We ran r²SCANh on lithium niobium tungsten oxide (LiNbWO$_6$) (No. 146) and found that its calculated band gap E$_g$ is 5.03 eV.
When lutetium niobium oxide (LuNbO$_3$) (No. 46) is calculated with r²SCAN with independent particles and HSE06's gap, the polarization anisotropy of the absorption onset is 1.85 eV, the independent-particle electronic dielectric constant is 6.73, the photovoltaic efficiency limit for an absorber thickness of 500 nm is 17.1 % and the abs. coeff. (589 nm) is 0.00 per μm.
When the (0001) surface of Ge2Si2BrCl (P-3m1) is calculated with r²SCAN+rVV10, the surface energy γ is 0.10 J/m^2.
We ran r²SCAN+rVV10 on Ho3AsSeS (C2/m) and found that its ΔR between polarizations at 633 nm is 6 points and its redness minus yellowness (a* − b*) is 51.
We ran r²SCAN+rVV10 on Ag$_2$CdGeTe$_3$Se (No. 8) and found that its bulk modulus is 45 GPa.
When wurtzite ZnO (P63mc) (temperature: 300) is calculated with Boltzmann equation in r²SCAN, the lattice thermal conductivity (κ$_{xx}$ + κ$_{yy}$ + κ$_{zz}$)/3 at 300 K (r2SCAN, BTE) is 47.88 W m-1 K-1, the smallest eigenvalue of the κ$_L$ tensor at 300 K (r2SCAN-BTE) is 45.32 W m-1 K-1, the ratio of maximum to minimum directional lattice thermal conductivity at 300 K from the Boltzmann transport equation with the r2SCAN functional is 1.17, the mean phonon Γ/ω at 300 K (r2SCAN BTE) is 0.78 % and the ratio of coherence conductivity κ$_c$ to total lattice thermal conductivity κ$_L$ at 300 K (BTE with the r2SCAN functional) is 0.20 %. When it is measured, the thermal conductivity is 0.54 W/(cm K), or 54 W/(m K) (wurtzite, approximate value).
When bismuth iron scandium oxide (Bi$_2$FeScO$_6$) (No. 4) is calculated with r²SCAN, with HSE06's ε∞, the maximum piezoelectric voltage constant g$_{33}$ is 157.8 mV m/N, the max. k_t² is 49.6 %, the maximum thickness-shear mode (TSM) coupling k² is 29.5 % and the maximum energy harvesting figure of merit e$_{31}$,f²/ε is 26.3 GPa.
We ran the Bethe-Salpeter equation (on r²SCAN's bands, from G0W0's gap) on Ba3In2O6 (I4/mmm) and found that its calculated first bright exciton energy (based on the G0W0 gap) is 2.85 eV.